Simulation summary

CNH2(ads) → NH2(ads) + C(ads) on Ru(10-15) by harmonic transition-state theory on r²SCAN+rVV10//rev-vdW-DF2 (remark: the same calculation in rev-vdW-DF2 missed its lab check on barriers) -> log10 of the forward rate constant in s⁻¹ (200 °C) 3.2, log10 of the forward rate constant in s⁻¹ (300 °C) 5.0, log10 of the forward rate constant in s⁻¹ (400 °C) 6.3, log10 of the backward rate constant in s⁻¹ (300 °C, per site at unit coverages) -2.2
reaction Mo(CH2CHCH2)Cp(CO)2* → MoCp(CO)2* + CH2CHCH2* on Mo(110) precovered with 11.4 H per nm², 1.75 nm² surface supercell by harmonic transition-state theory on r²SCAN+rVV10//rev-vdW-DF2 (remark: the same calculation in rev-vdW-DF2 missed its lab check on clean surfaces' barriers; an adsorbed state may be short-lived; the path may rise further; only an estimate, as no saddle converged; may be too fast, as any rise to the separated fragments isn't counted) -> log10 of the forward rate constant in s⁻¹ (200 °C) 10.5, log10 of the forward rate constant in s⁻¹ (300 °C) 11.0, log10 of the forward rate constant in s⁻¹ (400 °C) 11.4